Calculated properties

- cubic BAs in F-43m, Hf on B's site, charge +1, Hf relaxed off the site: PBEsol (partly with r2SCAN force constants) + T-matrix (remark: not checked against measurements; from a small supercell, whose images affect the defect strongly) resonant phonon-scattering frequency 2.3 THz
- β-silicon nitride in #176, phosphorus substituting for nitrogen (P(N)), charge-neutral, N site (Wyckoff 6h), off-center P in the optimized geometry: HSE06 (partly with r2SCAN force constants) + T-matrix (remark: not checked against measurements; this method makes the pure crystal's conductivity far too high) resonant phonon-scattering frequency 4.8 THz
- 4H-SiC in P63mc, Hf on Si's site, 4H polytype, quasi-cubic (k) Si site, neutral: r2SCAN + T-matrix (remark: not checked against measurements) resonant phonon-scattering frequency 3.3 THz
- C in Fd-3m, Pd on C's site, charge +2: PBEsol (partly with r2SCAN force constants) + T-matrix (remark: not checked against measurements; from a small supercell, whose images affect the defect strongly) resonant phonon-scattering frequency 5.6 THz
- diamond cubic silicon in #227, substitutional gold dopant (Au(Si)), charge state -1: HSE06 (partly with r2SCAN force constants) + T-matrix (remark: not checked against measurements; rough, as its electronic state depends on the k-points; the force constants are rough) resonant phonon-scattering frequency 1.8 THz
- germanium-I, silicon interstitial (Si(i)), charge state +2: PBEsol (partly with r2SCAN force constants) + T-matrix (remark: not checked against measurements; from a small supercell, whose images affect the defect strongly; the host's gap nearly or wholly closes in this functional) resonant phonon-scattering frequency 3.6 THz
- wurtzite gallium nitride, oxygen interstitial (O(i)), q = +1, spin S = 1/2: HSE06 (partly with r2SCAN force constants) + T-matrix (remark: not checked against measurements; the defect's scattering is probably a little low; a weak resonance can come from the cell's size; leaves out scattering by the defect's spin or reorientation; from a small supercell, whose images affect the defect strongly) resonant phonon-scattering frequency 3.7 THz
- ZB gallium arsenide, fluorine substituting for arsenic (F(As)), charge state 0, optimized geometry with off-center F, similar to an interstitial-vacancy complex: PBEsol (partly with r2SCAN force constants) + T-matrix (remark: not checked against measurements) resonant phonon-scattering frequency 3.4 THz
- wurtzite BeO in P63mc, Mg on Be's site, charge -2: PBEsol (partly with r2SCAN force constants) + T-matrix (remark: not checked against measurements; the defect's scattering is probably a little low; a weak resonance can come from the cell's size) resonant phonon-scattering frequency 3.8 THz
- zinc blende GeSi, calcium substituting for silicon (Ca(Si)), ordered structure, neutral charge state, off-center Ca: HSE06 (partly with r2SCAN force constants) + T-matrix (remark: not checked against measurements; rough, as its electronic state depends on the k-points; the real, disordered material conducts heat much less well; rough, as it relaxed to another structure than r2SCAN's; that move may be an artifact of one k-point; rough, as its distortion may be an artifact of one k-point) resonant phonon-scattering frequency 1.7 THz
- cassiterite (tin dioxide), hydrogen substituting for oxygen (H(O)), charge state +1: HSE06 (partly with r2SCAN force constants) + T-matrix (remark: not checked against measurements; the defect's scattering is probably a little low; a weak resonance can come from the cell's size) resonant phonon-scattering frequency 1.9 THz
- 2H-aluminum nitride, calcium substituting for aluminum (Ca(Al)), charge state -1: HSE06 (partly with r2SCAN force constants) + T-matrix (remark: not checked against measurements; the defect's scattering is probably a little low; a weak resonance can come from the cell's size) resonant phonon-scattering frequency 4.6 THz
- zinc blende aluminum arsenide in #216, hydrogen interstitial (H(i)), charge state -1: HSE06 (partly with r2SCAN force constants) + T-matrix (remark: not checked against measurements; the defect's scattering is probably a little low; a weak resonance can come from the cell's size) resonant phonon-scattering frequency 2.0 THz
- c-boron nitride, nickel substituting for boron (Ni(B)), charge state 0, 3 unpaired spins: PBEsol (partly with r2SCAN force constants) + T-matrix (remark: not checked against measurements; leaves out scattering by the defect's spin or reorientation; from a small supercell, whose images affect the defect strongly) resonant phonon-scattering frequency 7.0 THz
- alpha-Al2O3 in R-3c, Ag on Al's site, charge -2, Ag relaxed off the site: r2SCAN + T-matrix (remark: not checked against measurements; the defect's scattering is probably a little low; a weak resonance can come from the cell's size) resonant phonon-scattering frequency 2.7 THz
- zinc-blende AlP in F-43m, C on Al's site, charge +1: HSE06 (partly with r2SCAN force constants) + T-matrix (remark: not checked against measurements; the defect's scattering is probably a little low; a weak resonance can come from the cell's size) resonant phonon-scattering frequency 6.6 THz